First-principles data

With r²SCAN with semicore states, we obtain for an O atom (bonded to 3 Ga at 1.85 to 1.91 Å) (the higher in coupling of 2 such) in Ga-Zn-O in the amorphous phase (Ga:Zn at. ratio 5:1) (pristine structure from quench run 6) (remark: such values missed their lab check; a learned potential made the glass) a ¹⁷O quadrupolar coupling constant C_Q of 6.40 MHz.
Calculations on Al(CH₃)₃* → Al(CH₃)₂* + CH₃* on the Al/Cu-terminated η2-CuAl(001) surface, indexed with b < c < a with harmonic transition-state theory on r²SCAN+rVV10//rev-vdW-DF2 (remark: the same calculation in rev-vdW-DF2 missed its lab check on barriers) yield a 200 °C forward rate constant, log10(k/s⁻¹) of 11.6, a 300 °C forward rate constant, log10(k/s⁻¹) of 11.9, a 400 °C forward rate constant, log10(k/s⁻¹) of 12.0, a log10 of the reverse reaction rate per site in s⁻¹ at unit coverages and 300 °C of 10.0 and a common logarithm of the reaction probability per molecule striking the surface from the gas at 300 °C of 0.0.
With hybrid DFT (HSE06), we obtain for an As dangling bond (backed by two Ga and one As) with S in place of the As near the interface of Al2O3 on As-terminated GaAs(001) (1.2 Å into the GaAs from interface 2, the lower As-terminated (001) face of GaAs against Al2O3) (remark: one site in one model) a net spin magnetic moment in charge state 0 of 0.00 μ_B, a minimum bond length at the S atom (S–As bond), charge state 0 of 2.313 Å and a net atomic charge on the S atom from IAO population analysis, charge state 0 of -0.18 e.
With optB88-vdW//rev-vdW-DF2, we obtain for SiH3 adsorbed on Si-terminated tetragonal MoSi2(112) precovered with 3.6 (Cp) per nm² (supercell area of 1.65 nm²) (remark: the same calculation in rev-vdW-DF2 missed its lab check on clean surfaces; the layer rearranges into a higher form than its reference, and a lower one may exist; the search may have missed a lower arrangement of the layer; the clean surface's cell may differ in width) an adsorption energy penalty vs. the clean surface (positive = weaker binding) of 0.65 eV.
With HSE06 on r²SCAN geometries, we obtain for an O atom (bonded to 3 In and 1 Zn; 3.19 Å from the defect) at an O vacancy with one H 3.3 Å away (charge -1; as H on metal; the missing O was bonded to 3 In and 1 Zn; the metals nearest to the vacant site are In at 1.7 Å, In at 2.1 Å, In at 2.5 Å, In at 2.7 Å and Zn at 3.7 Å) in amorphous In-Ga-Zn oxide (In:Ga:Zn = 3:1:2) (remark: such values missed their lab check; a learned potential made the glass; it may ionize in a larger cell; metals trap two of the electrons, and in HSE06 such forms are almost never as stable as charge +1) a ¹⁷O quadrupolar coupling constant C_Q of 2.44 MHz.
With HSE06 on r²SCAN geometries, we obtain for an O atom (bonded to 2 In and 2 Zn; 3.08 Å from the defect) at an O vacancy holding one H (charge -1; as H on metal; the missing O was bonded to 3 In and 1 Zn; nearest metals In at 1.8 Å, In at 2.3 Å, Zn at 2.7 Å, In at 3.7 Å and In at 3.8 Å) in amorphous In-Zn oxide (In:Zn = 2:1) (remark: such values missed their lab check; a learned potential made the glass; it may ionize in a larger cell; metals trap two of the electrons, and in HSE06 such forms are almost never as stable as charge +1) a ¹⁷O quadrupolar coupling constant C_Q of 3.83 MHz.
With RPBE ΔSCF on r²SCAN+rVV10 geometries, we obtain for a Ti atom (in Cl2Ti; bonded to 2 Cl, and to N of the surface) of the adsorbed product of the step TiCl3* → TiCl2* + Cl* (earlier: TiCl4 dissociates at its bond to Cl) on clean TiN(100) surface (adsorbed at an areal density of 0.86/nm²) (remark: its lab check passed, but had no case like this; its calibration, in a metal, may not carry over; the product may have lower forms; less sure for a transition metal in a compound) a Ti 2p3/2 core-level binding energy relative to E_F (calibrated against one experimental peak) of 454.23 eV.
Calculations on interstitial B at the coincidence interface of tetragonal WSi2(110) with Si-terminated 3C-SiC(111) (one solute atom per 0.71 nm², matched at 4:9 surface cells, rotated by 0.2°, SiC strained by -1.7% and -2.5%) with DFT (r2SCAN) (remark: not checked against measurements; an idealized interface, with no sites tried inside the SiC) yield a segregation energy at the most stable site, relative to an interstitial site in bulk WSi₂ (negative = favourable) of -2.25 eV.
Calculations on the band of the antisymmetric Si-Cl stretch of Cl bonded to Hf and Si (mixed with the antisymmetric Hf-O stretch of O bonded to three Hf and Si; antisymmetric Hf-O stretch of OH bonded to two Hf; one mode per cell) at the reacting site after the step O-H* + SiCl4 → O-SiCl3* + HCl on hydroxylated monoclinic HfO2(-111), with 2.3 terminal OH and 2.3 bridging OH per nm² (1.3 nm² cell) with DFT (PBEsol) (remark: not checked against measurements; the product may have lower forms; less sure, as it couples to atoms that were held) yield a surface-normal component of the infrared intensity per cell of 0.0 km/mol.
With r²SCAN+rVV10, we obtain for Ge(111) with a full top-site H termination (one H per top Ge atom) after adsorbing 4.8 H per nm² (1.25 nm² supercell) (remark: a rebuilt layer, which a real surface needn't reach) an average Bader atomic charge before the modification, for lifted surface Ge bonded to 3 of the added H of 0.00 e, an average Bader charge after modification on lifted surface Ge bonded to 3 added H of 0.97 e, an avg. d(Ge–Ge) of intact backbonds before modification (lifted surface Ge bound to 3 added H) of 2.438 Å and a mean interatomic distance r(Ge–Ge) in the intact back bonds once the surface is modified, for a lifted surface Ge with 3 added H attached of 2.414 Å.
With LAK on r²SCAN geometries, we obtain for an O atom (bonded to 1 In and 3 Zn; 3.00 Å from the defect) at interstitial H (charge +1; as a hydroxyl; nearest metals Zn at 2.2 Å, Zn at 2.3 Å, Zn at 2.4 Å, Zn at 2.5 Å and Zn at 2.6 Å) in In-Zn-O in the amorphous phase (In:Zn at. ratio 1:5) (remark: such values missed their lab check; a learned potential made the glass) a ¹⁷O quadrupolar coupling constant C_Q of -3.39 MHz.
With DFT (PBEsol), we obtain for the v_S–Hᵢ pair in 2H-molybdenum disulfide [P6₃/mmc] (2H polytype, lattice parameters from experiment, C3v defect in the +1 charge state) a mean H–Mo distance (defect H to 3 Mo neighbours) of 2.045 Å.